Simulation summary

| compound | symmetry | method | remark | V/N [Å³/atom] |
|---|---|---|---|---|
| orthorhombic ordered PbSnSeS0.5Te0.5 | Pmm2 | r2SCAN meta-GGA | - | 29.1 |
| RbKCd2As2 | P-3m1 | MACE-MPA-0 (machine-learned potential) | - | 32.2 |
| WC-type ruthenium monoboride | - | r2SCAN meta-GGA | - | 10.1 |
| orthorhombic V5Sn | Cmmm | DFT (PBEsol) | - | 14.1 |
| triclinic SrGe2O5 | P-1 | rigid-ion Morse (force field) | doubtful | 12.4 |
| Ga4S4TeSe | Imm2 | HSE06 hybrid DFT | - | 25.7 |
| orthorhombic Zr3CrO | Cmcm | r2SCAN meta-GGA | - | 16.4 |
| rhombohedral ScSbSe3 | R3m | rev-vdW-DF2 | - | 25.5 |
| monoclinic ordered BaCu2Te0.25Se1.75 | Pm | DFT (PBEsol) | - | 21.3 |
| Na2TiO3 | C2/c | SevenNet-0+D3(BJ) (machine-learned potential) | - | 13.2 |
| monoclinic ordered Pd3Te0.5Se3.5 | Cm | r2SCAN+D3(BJ) | - | 19.8 |
| hexagonal ZrNiGa | P-62m | DFT (PBEsol) | - | 15.3 |
| triclinic ordered Cd0.8Mg0.2Se0.2Te0.8 | P1 | HSE06 hybrid DFT | - | 33.6 |
| trigonal BeZn2Se2Te | P3m1 | HSE06 hybrid DFT | - | 22.9 |
| monoclinic OsHBrCl5 | Cm | HSE06+D3 | - | 26.6 |
| NdZnAsO | P4/nmm | PET-OMat-S (machine-learned potential) | - | 18.7 |